DFT results

PBE+D3(BJ) predicts that CdSnMgO3 (P4mm) has an electron effective mass m* of 0.39 m_0.

MS2 gives scandium tantalate (ScTaO4) (P21/c, no. 14) an electron effective mass m* of 0.66 m_0.

rVV10 predicts that HfGeTi2O8 (Pmm2, no. 25) (-3% biaxial strain in the (001) plane, other dimensions held) has an electron effective mass m* of 0.56 m_0.

DFT (r2SCAN) predicts that LaTaN2O (Fmmm, no. 69) (+2% uniaxial strain along [010]) (remark: doubtful) has an electron effective mass m* of 0.38 m_0.

DFT-PBEsol gives SnWO5 (Cc, no. 9) (-3% uniaxial strain along [010]) (remark: doubtful) an electron effective mass m* of 1.38 m_0.

When SiC (F-43m) is measured, the electron mass is 0.31 m_e (zincblende). vdW-DF-cx predicts that β-silicon carbide has an electron effective mass m* of 0.29 m_0.

rev-vdW-DF2 gives AgScF4 (R-3m, no. 166) an electron effective mass m* of 0.63 m_0.

DFT-PBEsol predicts that ZrGeO4 (P-4m2) has an electron effective mass m* of 0.26 m_0.

rev-vdW-DF2 predicts that boron nitride (BN) (Fmm2, no. 42) (-3% uniaxial strain along [010]) has an electron effective mass m* of 0.46 m_0.

DFT (r2SCAN) gives ScPb2NbO6 (Pmm2, no. 25) (+1.6% uniaxial strain along [010]) (remark: doubtful) an electron effective mass m* of 1.05 m_0.

DFT-PBE gives KYTi2O6 (Amm2, no. 38) (on the lattice of KLaTi2O6) an electron effective mass m* of 1.50 m_0.

DFT-PBEsol gives GeSi4C5 (P3m1, no. 156) (-0.5% biaxial strain in the (0001) plane) an electron effective mass m* of 0.34 m_0.

DFT-PBE gives Sn2Ge2SeTe3 (Cm, no. 8) (remark: doubtful: the gap is so narrow that the bands may be inverted) an electron effective mass m* of 0.20 m_0.

DFT (r2SCAN) gives MgZnTi2O6 (Cm, no. 8) an electron effective mass m* of 1.48 m_0.

DFT-PBE predicts that SnSi3O8 (C2/m, no. 12) (-3% biaxial strain in the (010) plane, other dimensions held) has an electron effective mass m* of 0.40 m_0.

WC predicts that CTiO4 (F-43m) has an electron effective mass m* of 2.54 m_0.